Computed values

Within HISS, the (100) surface of Sr5SSe4 (space group I4/mmm) (6.5 Å film) (remark: doubtful: it includes the strain energy of another functional's geometry) is found to have a surface energy of 0.87 J/m².
The (110) surface of Sr3BeN2O (space group P4/mmm) (5.3 Å film) was studied in r2SCAN+rVV10, where its surface energy equals 0.71 J/m².
The (110) surface of RbTlS (space group C2/m) (16.8 Å film) was studied in PET-OMat-S+D3(BJ) (machine-learned potential), where its surface energy equals 0.27 J/m².
Within PBEsol, the (11-20) surface of Ni2AgAl3 (space group P3m1) (6.9 Å film) is found to have a surface energy of 1.49 J/m².
Within PET-OMAD-S (machine-learned potential), a (001)-oriented surface of Pt$_2$Cu (space group Pnma, no. 62) (8.1 Å thick film) is found to have a surface energy of 1.89 J/m².
A (110)-oriented surface of Ti$_3$Nb$_2$C$_2$N$_3$ (space group I4/mmm, no. 139) (8.6 Å thick film) was studied in PBEsol, where its surface energy equals 1.59 J/m².
A (110)-oriented surface of Ti$_5$Co$_4$Al (space group P4/mmm, no. 123) (8.1 Å thick film) was studied in EAM (force field), where its surface energy equals 1.58 J/m².
A (001)-oriented surface of Sn$_2$HgBi$_2$ (space group P$\bar{1}$, no. 2) (11.5 Å thick film) was studied in LDA, where its surface energy equals 0.57 J/m².